Calculated properties

PbZrBa2O6 in P4/mmm was studied in SevenNet-0 (machine-learned potential), where its bulk modulus equals 120 GPa.

Within SevenNet-0 (machine-learned potential), Ni2Co2GeSi3 in Pm is found to have a bulk modulus of 173 GPa.

Within PET-MAD-S 1.6 (machine-learned potential), VNbC2 in P4/mmm is found to have a bulk modulus of 253 GPa.

ScTaO4 (scandium tantalate) in P2_1 (in the YTaO4 lattice) was studied in PBEsol, where its bulk modulus equals 124 GPa.

L12 Ni3Ge in Pm-3m was studied in r2SCAN, where its bulk modulus equals 214 GPa.

Within PBEsol, ZnSnAs2 in R3m is found to have a bulk modulus of 59 GPa.

Within PET-OMat-S (machine-learned potential), AgAuNb2Sc2 in P-1 (atomic ordering with P-1 symmetry) is found to have a bulk modulus of 102 GPa.

Within RPBE, MgGeN2 (magnesium germanium nitride) in P3m1 is found to have a bulk modulus of 111 GPa.

Within PBE, CdPtBa in P-6m2 is found to have a bulk modulus of 44 GPa.

LiCa2Ga in Fm-3m was studied in MACE-MPA-0 (machine-learned potential), where its bulk modulus equals 25 GPa.

elpasolite Cs2LiLaCl6 in Fm-3m was studied in PBE, where its bulk modulus equals 18 GPa.

Within PET-OMat-S (machine-learned potential), MoTiZr2Si8 in P2 is found to have a bulk modulus of 141 GPa.

ordered Ta0.5Nb0.5C in P-6m2 was studied in PET-OMat-S (machine-learned potential), where its bulk modulus equals 228 GPa.

ordered AlP0.25As0.75 in R3m was studied in PBE, where its bulk modulus equals 71 GPa.

Within SevenNet-l3i5 (machine-learned potential), B3P2As in Cmc2_1 is found to have a bulk modulus of 148 GPa.

Within SevenNet-0 (machine-learned potential), PbBi in P4/mmm (on the lattice of NaBi) is found to have a bulk modulus of 69 GPa.

Within r2SCAN, CoH in Fm-3m is found to have a bulk modulus of 216 GPa.

HfSi5N8 in I-4 was studied in PET-MAD-S 1.6 (machine-learned potential), where its bulk modulus equals 239 GPa.

rock salt titanium monoboride in Fm-3m was studied in PBEsol, where its bulk modulus equals 184 GPa.

Ru2CaSrO6 in Amm2 was studied in MACE-MPA-0 (machine-learned potential), where its bulk modulus equals 151 GPa.

Within PBEsol, AlGaIn2O6 in R3 is found to have a bulk modulus of 195 GPa.

Within PBE, NaScF4 (sodium scandium tetrafluoride) in R-3m is found to have a bulk modulus of 61 GPa.

Ru2LaLiO6 in P4/mmm was studied in SevenNet-l3i5 (machine-learned potential), where its bulk modulus equals 168 GPa.

Ru3Ir2Co in P-3m1 was studied in PET-OMat-S (machine-learned potential), where its bulk modulus equals 279 GPa.